Calculated properties

HfTaC₂ in No. 166 (uniaxial ε_[11̄00] = +2.4%, ε⊥ = 0) was studied in PET-OMAD-S (machine-learned potential), where its strain energy equals 9.356 meV per atom and its tension-positive uniaxial stress equals 10.72 GPa.
Within rev-vdW-DF2, ScGe₂SbTe₅ in No. 156 ((0001) in-plane biaxial strain of -3%) is found to have a strain energy of 14.56 meV per atom and a half-trace of the in-plane stress tensor (compression negative) of -2.730 GPa.
Within optB86b-vdW, cubic LaAlO₃ in No. 221 ((001) in-plane biaxial strain of +2%) is found to have a strain energy of 9.590 meV per atom and a half-trace of the in-plane stress tensor (compression negative) of 7.061 GPa.
Within DFT-PBE, a two-dimensional structure of Cd₂AsBr (uniaxial ΔL/L0 = +1.6% along the in-plane direction orthogonal to a shortest lattice vector) (remark: doubtful: the k-mesh, or the interpolation on it, may be too coarse) is found to have a strain energy of 0.286 meV per atom and a 2D uniaxial stress σ (positive in tension) of 0.328 N/m.